DFT results

tetragonal Ca2ZrTiO6 (P4/mmm) by r²SCAN (remark: doubtful) -> conduction-band effective mass 0.72 m_0
monoclinic CrMoB8 (C2/m) by RPBE -> density of electronic states g(E) within roughly 0.2 eV on either side of the Fermi level 0.105 states/eV per atom
brannerite-type ThTi2O6 by PBEsol -> lowest zone-centre optic mode frequency (negative when imaginary) 107.9 cm⁻¹, ⟨ε∞⟩ 5.538, long-wavelength refractive index n∞ averaged over polarisation directions 2.353
trigonal ordered CdS0.5Se0.5 (P3m1), at a pressure of 0.5 GPa by HSE06@PBE -> theoretical electronic band gap 1.63 eV